Computed values

Q: What does r²SCAN+rVV10 give for polar orthorhombic (Pca21) Hf0.5Zr0.5O2 with Yb on 6.25% of the cation sites and compensating vacancies on 1.56% of the O sites (stress-free, one quasi-random Hf15Zr15Yb2O63 cell, lowest unconstrained path found for polarization reversal in 32 formula units) (remark: 4f levels left out)?
A: The volume per cation at the transition state is 33.71 Å³ and the calculated electronic band gap (at the transition state) is 4.28 eV.

Task: estimate the r²SCAN+rVV10 result for Mg and Hf co-doped wurtzite AlN (25% and 25% of cation sites, respectively) (zero pressure, single Al24Mg12Hf12N48 SQS realization, lowest switching path found with all atoms free to move independently, 48 f.u.).
Answer: volume per cation at the transition state 23.09 Å³, (c/a)_TS 1.324 and calculated electronic band gap (at the transition state) 1.60 eV

Q: What does r²SCAN+rVV10 give for polar orthorhombic Hf0.5Zr0.5O2 (space group 29) with a cation-site Ce fraction of 6.25% ((001) film, biaxial strain ε = -3%, one Hf15Zr15Ce2O64 quasirandom cell, lowest-lying unconstrained +P to −P path found, 32 f.u.)?
A: The volume per cation at the transition state is 32.66 Å³ and the calculated electronic band gap (at the transition state) is 2.45 eV.

Task: estimate the r²SCAN+rVV10 result for wurtzite AlN with Sc on 33.3% of the cation sites, with the dopants confined to every second basal plane (stress-free, Al32Sc16N48 cell, lowest unconstrained path found for polarization reversal in 48 formula units).
Answer: volume per cation at the transition state 23.65 Å³, (c/a)_TS 1.588 and calculated electronic band gap (at the transition state) 3.30 eV

Task: estimate the r²SCAN+rVV10 result for wurtzite AlN with In on 25% of the cation sites, with the dopants filling adjacent basal planes in turn (stress-free, Al36In12N48 cell, uniform polarization reversal through the layered hexagonal structure).
Answer: volume per cation at the transition state 22.42 Å³, (c/a)_TS 1.274 and calculated electronic band gap (at the transition state) 2.74 eV

Q: What does r²SCAN+rVV10 give for Gd-doped polar orthorhombic Hf0.5Zr0.5O2 (Pca2₁) with Gd on 6.25% of cation sites and charge-compensating vacancies on 1.56% of O sites ((111)-oriented film at 0% biaxial strain, single Hf15Zr15Gd2O63 special quasirandom structure)?
A: The cell volume normalised by the number of cation sites is 33.96 Å³, the average polar distortion amplitude per anion, measured from the fluorite positions is 0.273 Å and the in-plane film stress, averaged over the two in-plane directions (tensile > 0) is 0.2 GPa.

Task: estimate the r²SCAN+rVV10 result for monoclinic (P21/c) ZrO2 with Y on 6.25% of the cation sites and compensating vacancies on 1.56% of the O sites (clamped to the polar phase's (111) plane at +2% biaxial strain, in its own lowest orientation, one quasi-random Zr30Y2O63 cell).
Answer: cell volume normalised by the number of cation sites 34.33 Å³ and in-plane film stress, averaged over the two in-plane directions (tensile > 0) -2.3 GPa

Q: What does r²SCAN+rVV10 give for wurtzite GaN with Zn on 16.7% of the cation sites and Hf on 16.7% of the cation sites ((0001) film at +2% biaxial strain, one quasi-random Ga32Zn8Hf8N48 cell)?
A: The cell volume normalised by the number of cation sites is 24.50 Å³, the unit-cell c/a ratio is 1.541, the mean dimensionless internal parameter, u is 0.3894 and the in-plane film stress, averaged over the two in-plane directions (tensile > 0) is 6.3 GPa.

Q: What does r²SCAN+rVV10 give for Zn and Ti co-doped wurtzite GaN (16.7% and 16.7% of cation sites, respectively) (zero pressure, single Ga32Zn8Ti8N48 SQS realization, uniform (no nucleation or domain walls) switching through the layered hexagonal structure)?
A: The volume per cation at the transition state is 22.33 Å³, the (c/a)_TS is 1.377 and the calculated electronic band gap (at the transition state) is 0.98 eV.

Task: estimate the r²SCAN+rVV10 result for polar orthorhombic (Pca21) HfO2 (clamped to the polar phase's (101) plane at +2% biaxial strain, in its own lowest orientation).
Answer: cell volume normalised by the number of cation sites 33.87 Å³ and in-plane film stress, averaged over the two in-plane directions (tensile > 0) 7.4 GPa

Task: estimate the r²SCAN+rVV10 result for wurtzite GaN with Zn on 8.33% of the cation sites and Ta on 4.17% of the cation sites (stress-free, one quasi-random Ga42Zn4Ta2N48 cell, lowest unconstrained path found for polarization reversal in 48 formula units).
Answer: volume per cation at the transition state 23.51 Å³, (c/a)_TS 1.645 and calculated electronic band gap (at the transition state) 1.83 eV

Q: What does r²SCAN+rVV10 give for Ca and Ta co-doped wurtzite GaN (16.7% and 8.33% of cation sites, respectively) (zero pressure, single Ga36Ca8Ta4N48 SQS realization, uniform (no nucleation or domain walls) switching through the layered hexagonal structure)?
A: The volume per cation at the transition state is 24.00 Å³, the (c/a)_TS is 1.333 and the calculated electronic band gap (at the transition state) is 1.59 eV.

Q: What does r²SCAN+rVV10 give for polar orthorhombic (Pca21) HfO2 with La on 6.25% of the cation sites, Ce on 3.12% of the cation sites and compensating vacancies on 1.56% of the O sites (stress-free, one quasi-random Hf29La2CeO63 cell, uniform polarization reversal through the tetragonal structure) (remark: the tetragonal structure is distorted)?
A: The volume per cation at the transition state is 34.13 Å³ and the calculated electronic band gap (at the transition state) is 2.56 eV.

Q: What does r²SCAN+rVV10 give for polar orthorhombic (Pca21) HfO2 with W on 12.5% of the cation sites and compensating vacancies on 6.25% of the cation sites (stress-free, one quasi-random Hf26W4O64 cell)?
A: The cell volume normalised by the number of cation sites is 33.17 Å³ and the average polar distortion amplitude per anion, measured from the fluorite positions is 0.239 Å.

Q: What does r²SCAN+rVV10 give for polar orthorhombic (Pca21) HfO2 with Ca on 3.12% of the cation sites and compensating vacancies on 1.56% of the O sites ((111) film at -2% biaxial strain, one quasi-random Hf31CaO63 cell, uniform polarization reversal through the tetragonal structure) (remark: the tetragonal structure is no minimum here, so the path may pass by others)?
A: The volume per cation at the transition state is 33.02 Å³ and the calculated electronic band gap (at the transition state) is 4.33 eV.

Task: estimate the r²SCAN+rVV10 result for wurtzite ZnO with Mg on 50% of the cation sites (stress-free, one quasi-random Zn24Mg24O48 cell, uniform polarization reversal through the layered hexagonal structure).
Answer: volume per cation at the transition state 22.71 Å³, (c/a)_TS 1.369 and calculated electronic band gap (at the transition state) 2.52 eV